DFT results

Formula  Symmetry  System  Theory  Result
C12H14AgN3O3S  Pc  -  r2SCAN+rVV10  electron band mass 4.20 m₀
Ca2NbN3  C2/c  -  r2SCAN shifted to the HSE06 gap  calculated energy difference ΔE (absorption onset minus band gap) 0.53 eV; absorption threshold for vertical transitions at α = 10 μm⁻¹ 2.98 eV; direct optical absorption coefficient α at λ = 589 nm 0.00 per μm; maximum theoretical PV efficiency for a 0.5-micrometer-thick absorber (direct absorption only) 8.2 %
GaIrSc2  No. 123  -  r2SCAN  per-atom electron population of the occupied Ga(4p) states 2.5; occupied Ga 4p band centre relative to EF -2.72 eV
ZrTa14Nb  Cmmm  -  r2SCAN  mean Zr Bader volume 14.8 Å3; mean Ta Bader volume 18.6 Å3; mean Nb Bader volume 17.6 Å3
Co2TaB2  No. 36  -  r2SCAN  calculated electronic band gap Eg with SOC included 0.00 eV
In4Ba5Te4Se7  No. 44  -  r2SCAN+rVV10  shortest In–Se distance 2.54 Å; shortest In–Te distance 2.81 Å; shortest Ba–Se distance 3.21 Å
AuRuS2O8  No. 2  99Ru Mössbauer effect  r2SCAN  isomer shift at Ru nuclei with respect to a metallic Ru absorber -0.73 mm/s; eQV_zz(Ru) -1.28 mm/s; zz component of the Ru electric-field-gradient tensor in its principal axis system -16.5 ×10²¹ V/m²; quadrupole asymmetry parameter for ruthenium 0.56
Ga2Au4AgLa  No. 166  -  r2SCAN  Fermi-level density of states g(EF) in the presence of SOC 0.33 per eV per atom
Sn2In7Ca2  No. 12  -  r2SCAN  zz component of the Ca electric-field-gradient tensor in its principal axis system 0.85 ×10²¹ V/m²; quadrupole asymmetry parameter for calcium 0.43; magnitude of the Ca quadrupole coupling constant 0.835 MHz; position of the highest-frequency peak in the calcium NQR spectrum 0.176 MHz; zz component of the Sn electric-field-gradient tensor in its principal axis system 17.7 ×10²¹ V/m²; quadrupole asymmetry parameter for tin 0.55
La3Ru8B6  Fmmm  -  r2SCAN  imaginary part of the interband dielectric function at 0.5 eV 87; imaginary part of the interband dielectric function at 0.75 eV 65; imaginary part of the interband dielectric function at 1 eV 53; imaginary part of the interband dielectric function at 1.25 eV 33; imaginary part of the interband dielectric function at 1.5 eV 19; imaginary part of the interband dielectric function at 2 eV 13
Cu4PdSr2Ge3  No. 115  -  r2SCAN  average partial charge on strontium by Bader partitioning 1.38 e; average partial charge on palladium by Bader partitioning -0.56 e; average partial charge on copper by Bader partitioning -0.19 e; average partial charge on germanium by Bader partitioning -0.48 e
HfSc2N2  No. 166  -  r2SCAN  scandium 3d density of states at the Fermi energy per eV per scandium atom 0.63; hafnium 5d density of states at the Fermi energy per eV per hafnium atom 0.28; nitrogen 2p density of states at the Fermi energy per eV per nitrogen atom 0.077
ZnSrBa  No. 129  -  r2SCAN+rVV10  modulus of rigidity 11.4 GPa; E 28.1 GPa; Poisson's ratio 0.23; crystal density 4.08 g/cc; bulk modulus of elasticity 17.4 GPa; universal anisotropy index (5G_V/GR + KV/KR − 6) 0.35
LaMg3Ru  P21/m  -  r2SCAN  imaginary part of the interband dielectric function at 3 eV 12; imaginary part of the interband dielectric function at 5 eV 4.9
NbVCrRu  P4mm  -  r2SCAN  mean Nb Bader volume 14.0 Å3; mean V Bader volume 10.6 Å3; mean Cr Bader volume 13.3 Å3; mean Ru Bader volume 18.3 Å3
Na3Ac3US8  R-3m  -  r2SCAN+rVV10  magnetic moment on the uranium atom 1.89 μB